Simulation summary

Task: estimate the PBE result for Ti2PdNiSi2 (P21/m).
Answer: density 6.231 g/cm^3, average nearest-neighbor distance 2.426 angstrom, lattice parameter along the a axis 6.269 angstrom, unit-cell parameter b 3.724 angstrom, lattice constant c 7.238 angstrom and conventional unit-cell parameter β 90.78 degrees

Q: What does EAM (force field) give for Fe2Pt2PdNi (Cm)?
A: The shear modulus (VRH average) is 53.50 GPa and the polycrystalline Young's modulus (Hill) is 147.5 GPa.